{"formula": "amorphous gallium-zinc oxide (2:1 Ga:Zn)", "case": "O atom (neighbours Ga at 1.82 Å (which has 4 O), Ga at 1.89 Å (5 O), Ga at 2.00 Å (5 O)), defect-free quenched configuration #8, spectral broadening 1 eV, measured ZnO peak used as the energy calibration standard", "xc": "r2SCAN with half a core hole", "remark": "not checked against measurements; a learned potential made the glass", "peak cross-section of the O K-edge absorption (1st of 3 peaks) [Mb]": 0.99, "peak cross-section of the O K-edge absorption (2nd of 3 peaks) [Mb]": 0.75, "peak cross-section of the O K-edge absorption (3rd of 3 peaks) [Mb]": 0.97}
{"formula": "interphase-boundary diffusion of Ru along the coincidence-matched Cu(111)/Ti(0001) interface", "case": "CSL-type match of 4:3 surface cells, in-plane rotation 30°, Ti strain -0.6% and -0.6%", "xc": "RPBE", "remark": "the same calculation in r2SCAN missed its lab check; an idealized interface; metastable, as the host can rebuild around the defect", "energy of the pair of substitutional Ru and a vacancy on Cu sites above the most stable state of Ru there [eV]": 0.54}
{"formula": "the reaction AlH2(EtCp)* → AlH(EtCp)* + H* on Al/Ru-terminated RuAl(110)", "xc": "rev-vdW-DF2", "remark": "this method puts whole depositions too far uphill; an adsorbate's ring lies on the surface, and has nearly left its metal", "reaction energy (each species adsorbed separately) [eV]": 0.05}
{"formula": "gaseous S(NEtMe)2", "case": "name: bis(ethylmethylamido)sulfur", "xc": "binary-encounter-Bethe (BEB) theory on G0W0 levels//ωB97X-D3(BJ)", "remark": "not checked against measurements", "total electron-impact ionization cross section at 10 eV [Å²]": 0.657, "total electron-impact ionization cross section at 12 eV [Å²]": 1.68, "total electron-impact ionization cross section at 15 eV [Å²]": 4.24, "total electron-impact ionization cross section at 20 eV [Å²]": 10.1, "total electron-impact ionization cross section at 30 eV [Å²]": 18.7, "total electron-impact ionization cross section at 50 eV [Å²]": 25.6}
{"formula": "amorphous mixed oxide of indium, gallium and zinc in the atomic proportions 3:2:1", "case": "O atom (bonded to 1 In and 2 Ga; 2.81 Å from the defect) at an O vacancy (charge 0; the missing O was bonded to 1 In and 2 Ga; nearest metals Ga at 1.5 Å, Ga at 1.7 Å, In at 2.7 Å, Ga at 3.3 Å and Zn at 3.6 Å)", "xc": "HSE06 on r2SCAN geometries", "remark": "such values missed their lab check; a learned potential made the glass", "quadrupole coupling C_Q of ¹⁷O [MHz]": 5.36}
{"formula": "Ta at the fcc Cu Σ27(115)[1-10] symmetric tilt grain boundary", "case": "replacing Cu at the most compressed boundary site, coverage of one solute atom per 1.00 nm²", "xc": "r²SCAN", "remark": "this method missed its lab check", "segregation energy from a substitutional site in bulk Cu (negative if bound) [eV]": 0.35}
{"formula": "aqueous conversion of [Mn(C2H5O7P2)(OH)(H2O)3]⁻ (octahedral, quintet, ligand bound by 2 phosphoryl O, protonated at alcohol O and phosphoryl O) to [Mn(C2H6O7P2)(OH)2(H2O)2]⁻ (octahedral, quintet, ligand bound by 2 phosphoryl O, protonated at alcohol O and phosphoryl O ×2)", "case": "balanced by liquid water; ligand, in any protonation state: 1-hydroxyethane-1,1-diphosphonate", "xc": "LC-ωPBE-D3(BJ)/SMD//B3LYP-D4 with no outer waters", "remark": "not checked against measurements", "standard Gibbs energy change at 25 °C [kJ/mol]": -3.4}
{"formula": "bare NiAl(110)", "case": "ordered monolayer of the thiol C11H22S (R-SH → RS* + ½ H2, R = undec-10-enyl), 3.46 molecules per nm², 2 per cell", "xc": "rev-vdW-DF2", "remark": "this kind of calculation missed its lab check; such tilts were far too large", "mean tilt of the tails from the surface normal [degrees]": 54.5}
{"formula": "free-standing (100) film of 6 cation layers cut from body-centred tetragonal (P42/mnm) AlN", "case": "indices based on a 5.3 × 5.3 × 3.1 Å unit cell, 2×1 supercell, coverage of 3 H2O per 33 Å² on each side", "xc": "LDA on r2SCAN+rVV10 geometries", "remark": "the same calculation in r2SCAN+rVV10 missed its lab check", "surface energy (mean of both faces, relative to the crystal and free H2O at 0 K) [J/m2]": -2.1, "energy change from the bare film (per H2O taken up, negative if favorable) [eV]": -2.646}
{"formula": "hydroxylated hexagonal La2O3(0001) (10.0 OH/nm²)", "case": "surface O atom (bonded to H and 3 La; 0.2 Å below the adsorbate-free surface's top heavy atom) beside reacted SiHCl3 (split into Cl2HSi (on O) and Cl (on La)), adsorption density 0.83 nm⁻²", "xc": "r2SCAN on r2SCAN+rVV10 geometries", "remark": "one of several forms of this termination; the surface is metastable, as it has a lower form; other products may be lower", "Bader charge of O (ground state) [e]": -1.35}
{"formula": "Co at the Σ3(111)[1-10] coherent twin boundary in fcc Ir", "case": "sitting substitutionally on Ir positions, solute excess counted as 3.12 solute atoms per nm²", "xc": "LDA", "magnetic moment of the Co solute [μB]": 1.30}
{"formula": "Zn2SnO4 (P4122) doped with 1.5×10^21 cm^-3 Ga on Zn sites (6.25% substitution)", "case": "ordered neutral dopant array, site with 6 oxygen neighbours, undoped r2SCAN cell, site symmetry 2", "xc": "r²SCAN", "remark": "not checked against measurements; another form is close in energy, and other methods may prefer it", "change from spin-orbit coupling in the Fermi level's depth in the band (undoped host with as many electrons in rigid bands) [eV]": 0.000}
{"formula": "nonpolar Pbcn phase of HfO2 with 3.12% cation-site La and 1.56% anion-site H substitution", "case": "fully relaxed Hf31LaO63H supercell, one special quasi-random structure", "xc": "HSE06 on r2SCAN+rVV10 geometries", "remark": "not checked against measurements", "calculated band gap (counting any defect levels) [eV]": 6.3}
{"formula": "anion-doped polar o-HfO2 with 3.12% of the anion sites occupied by N and 1.56% of the O sites vacant as charge compensation", "case": "Hf32O61N2 supercell in its lowest-energy orientation, clamped to the -2% biaxially strained (001) plane of the polar phase", "xc": "r2SCAN+rVV10", "mean Bader charge of Hf [e]": 2.71, "mean Bader charge of O [e]": -1.37, "mean Bader charge of N [e]": -1.74}
{"formula": "RuCp2 adsorbed on α-cristobalite SiO2(101) with 4.9 Si-H per nm²", "case": "coverage 0.61 × 10¹⁴ cm⁻², molecular state", "xc": "rev-vdW-DF2//r2SCAN+rVV10", "remark": "not checked against measurements", "adsorption energy (negative if bound) [eV]": -0.40}
{"formula": "shorted VN/BaTiO3/VN ferroelectric capacitor (tetragonal P4mm film, all layers (001)-oriented)", "case": "16 cation planes thick, ending in TiO2 below and BaO above, rock-salt VN strained to fit the film, abrupt single-domain model, polarized away from the top interface", "xc": "HSE06 band edges on the r2SCAN+rVV10 line-up", "remark": "this method missed its lab check; carriers spilled into the film in r2SCAN+rVV10, so barriers and fields reflect a pinned band edge, not the interface", "electron barrier (interface that the polarization points away from) [eV]": -0.02, "electron barrier (interface that the polarization points toward) [eV]": 0.31, "hole barrier (interface that the polarization points away from) [eV]": 3.36, "hole barrier (interface that the polarization points toward) [eV]": 3.03}
{"formula": "the reaction SiI3OCH3* → SiI2OCH3* + I* on Si-terminated NbSi2(10-12) precovered with 11.7 O per nm²", "case": "1.53 nm² cell", "xc": "r2SCAN+rVV10//rev-vdW-DF2", "remark": "not checked against measurements; the surface itself rearranges; the layer rearranges into a lower form than its reference; the layer rearranges into a higher form than its reference, and a lower one may exist; the layer has a lower arrangement that the search missed; may include a further rebuilding of the surface", "reaction energy (each species adsorbed separately) [eV]": -1.50}
{"formula": "Cd-doped wurtzite ZnO with Cd on 8.33% of cation sites", "case": "(0001) layer biaxially strained by -1%, one quasi-random Zn44Cd4O48 structure, one polar domain", "xc": "r2SCAN+rVV10", "remark": "this method missed its lab check", "piezoelectric constant d33,f of a clamped film (along its normal) [pm/V]": 5.39}
{"formula": "transition state for hydrolytic cleavage of the Hf-O bond of the Hf(OH)3-OHf(OH)3 cluster of HfO2 under acid attack by H3O⁺ in water", "case": "4 further explicit waters, etchant at 1 mol/L, hydrolysis; at this point: Hf-O breaks", "xc": "B3LYP-D4/C-PCM", "Hf-O distance (bond to the leaving group) [Å]": 2.985, "magnitude of the imaginary frequency [cm-1]": 105}
{"formula": "amorphous indium-zinc oxide (2:1 In:Zn)", "case": "In atom (bonded to 6 O; 3.95 Å from the defect) at an O vacancy holding one H (charge +1; as H on metal; the missing O was bonded to 3 In; nearest metals In at 2.1 Å, In at 2.2 Å, In at 2.5 Å, Zn at 3.1 Å and Zn at 3.1 Å)", "xc": "r²SCAN", "remark": "such values missed their lab check, which had only other elements; a learned potential made the glass; the sign means little, as η is near 1", "quadrupole coupling C_Q of ¹¹⁵In [MHz]": -162, "field-gradient asymmetry η": 0.95}
{"formula": "VSi2", "sg": "P6222", "case": "free-standing 1.07 nm thick (10-11) film, 23 atomic layers, both faces Si-terminated and cut 0.60 Å above the next Si layer", "xc": "PBEsol on rescaled r2SCAN geometries", "remark": "not checked against measurements", "excess energy over the bulk crystal (0 K, surplus atoms referred to diamond Si) [eV/atom]": 0.326, "excess energy per nominal surface area (0 K, surplus atoms referred to diamond Si) [J/m²]": 2.25}
{"formula": "amorphous mixed oxide of indium, gallium and zinc in the atomic proportions 2:1:3", "case": "In atom (bonded to 5 O; 2.88 Å from the defect) at interstitial H (charge +1; as a hydroxyl; nearest metals Zn at 2.3 Å, Ga at 2.5 Å, Ga at 2.6 Å, In at 2.6 Å and In at 2.9 Å)", "xc": "r²SCAN", "remark": "such values missed their lab check, which had only other elements; a learned potential made the glass", "quadrupole coupling C_Q of ¹¹⁵In [MHz]": 89, "field-gradient asymmetry η": 0.19}
{"formula": "reaction Co(acac)3* → Co(CH3C(O)CHC(CH2)O)(acac)2* + H* on Si-terminated CoSi2(111) precovered with 2.0 acac per nm²", "case": "1.49 nm² cell, acac: acetylacetonate", "xc": "optB88-vdW//rev-vdW-DF2", "remark": "the same calculation in rev-vdW-DF2 missed its lab check on clean surfaces' barriers", "activation barrier from the adsorbed reactant [eV]": 1.34, "energy of the transition state relative to the gas-phase reactant [eV]": 0.03}
{"formula": "rutile-phase TiO2 doped substitutionally with 1 Sc in place of Ti and interstitially with 1 Li per 16 formula units", "case": "stress-free P1 cell, most stable atomic arrangement found, axes from the ideal rutile unit cell (a ≤ b)", "xc": "GGA-PBEsol", "remark": "not checked against measurements; the rutile cell can't hold a distortion that may lower it; undoped rutile TiO2 comes out much too soft; includes local shifts around the defects", "mean polar displacement of Ti along a [Å]": 0.006, "mean polar displacement of Ti along b [Å]": 0.019, "mean polar displacement of Ti along c [Å]": 0.019}
{"formula": "Ru", "sg": "P6_3/mmc", "case": "Cu-Cl complex (substitutional Cu and off-center substitutional Cl on two Ru sites), supercell of 96 sites, pair distance 3.68 Å, ideal sites 4.27 Å apart, 3 shared host neighbours, Cl with 3 neighbouring Ru", "xc": "RPBE on rescaled r2SCAN geometries", "remark": "the same calculation in r2SCAN missed its lab check on indium's pairs in Cu and Ag; may include binding to the vacancy beside Cl", "binding energy (positive if they attract) [eV]": -0.045}
{"formula": "prereaction complex for gas-phase formation of Nb(NH2)3Cl2 and HCl from Nb(NH2)2Cl3 and NH3 by protonolysis", "case": "in the singlet electronic state", "xc": "ωB97M-V//ωB97X-D3(BJ)", "remark": "not checked against measurements", "enthalpy at 298 K relative to the separated reactants [kJ/mol]": -96.3}
{"formula": "Bi atom occupying an Ta site in amorphous Ta40W35Si25", "case": "averaged over sites", "xc": "RPBE on r2SCAN geometries", "remark": "not checked against measurements; a learned potential made the glass; only 2 sites gave a value", "substitution energy (against bulk Bi and bulk Ta) [eV]": 3.37}
{"formula": "Ag3Sn", "sg": "Pmmn", "case": "D0a, cell axes b < c < a, (010) plane sheared toward [001], stress-free in all other components", "xc": "r²SCAN", "strain normal to the plane (at 12.2% shear strain) [%]": 1.9, "strain normal to the plane (at 14% shear strain) [%]": 2.1}
{"formula": "corundum (Al2O3)", "case": "defect pair of a carbon substitutional on aluminum and an oxygen vacancy defect, μ_tot(q = +1) = 0 μB, μ_tot(q = 0) = 1 μB, q = +1 in a metastable atomic configuration", "xc": "r²SCAN", "remark": "it has rearranged away from the named sites; one charge is never the lowest (negative U); such values missed their lab check", "relaxation energy (charge +1, from the geometry of charge 0) [eV]": 1.64, "Huang Rhys factor (charge +1, from the geometry of charge 0)": 22, "effective phonon energy (charge +1, along the +1/0 configuration coordinate) [meV]": 69, "relaxation energy (charge 0, from the geometry of charge +1) [eV]": 1.73, "Huang Rhys factor (charge 0, from the geometry of charge +1)": 24, "effective phonon energy (charge 0, along the +1/0 configuration coordinate) [meV]": 64}
{"formula": "m-ZrO2", "case": "defect pair of a lanthanum substitutional on zirconium and a tantalum substitutional on zirconium, charge -1, spin 1/2, about C1 symmetry, nucleus: O with 3 Zr at 2.09 to 2.36 Å, 1 Ta at 2.23 Å and 1 O at 2.39 Å, 2.23 Å from the atom with the most spin", "xc": "HSE", "remark": "the sign means little, as η is near 1", "quadrupole coupling eQVzz/h of ¹⁷O [MHz]": 1.33, "field-gradient asymmetry η": 1}
{"formula": "NbN", "sg": "Fm-3m", "case": "relaxed [111] tensile loading at a fixed hydrostatic pressure of 8 GPa, with the pressurized crystal as the stress and strain reference", "xc": "r²SCAN", "remark": "in r2SCAN the structure is unstable, or nearly so, even before it's strained", "true tensile stress (at 55% tensile strain) [GPa]": 111.5, "true tensile stress (at 57.5% tensile strain) [GPa]": 110.7, "true tensile stress (at 60% tensile strain) [GPa]": 109.0}
{"formula": "zincblende ZnS", "case": "sulfur vacancy defect, total magnetization (μB): 0 for q = 0, 1 for q = -1", "xc": "DD-r2SCAN", "remark": "from an extrapolated curve; such values missed their lab check", "relaxation energy (charge -1, from the geometry of charge 0) [eV]": 0.86, "Huang Rhys factor (charge -1, from the geometry of charge 0)": 51}